When a Ga atom (bonded to 4 O; 2.42 Å from the defect) at interstitial H (charge -1; as a hydroxyl; nearest metals Zn at 2.1 Å, Ga at 2.4 Å, In at 2.5 Å, Zn at 2.6 Å and Zn at 2.7 Å) in amorphous form of InGaZnO4 is calculated with HSE06 on r²SCAN geometries (remark: such values missed their lab check; a learned potential made the glass; metals trap two of the electrons, and in HSE06 such forms are almost never as stable as charge +1; includes a lasting rearrangement of the glass), the quadrupole coupling C_Q of ⁷¹Ga is 12.4 MHz.

When a Ga atom (with a share of the trapped electrons; neighbours O at 1.89, 1.89 and 1.92 Å; nearest metal Ga at 2.44 Å; 2.37 Å from the defect) at interstitial H (charge -1; as a hydroxyl; nearest metals Ga at 2.4 Å, Ga at 2.5 Å, Ga at 2.5 Å, Ga at 2.6 Å and Ga at 2.7 Å) in amorphous Ga2O3 is calculated with r²SCAN (remark: such values missed their lab check; a learned potential made the glass; metals trap two of the electrons, and in HSE06 such forms are almost never as stable as charge +1; includes a lasting rearrangement of the glass), the quadrupole coupling C_Q of ⁷¹Ga is -32.1 MHz and the field-gradient asymmetry η is 0.32.